First-principles data

FeMnNb4Ta4 [No. 65] was studied in LDA (remark: doubtful: it includes the strain energy of another functional's geometry), where its mixing enthalpy with respect to I4/mmm Ta2Nb2Mn and I4/mmm Ta2Nb2Fe equals -7.379 meV per atom.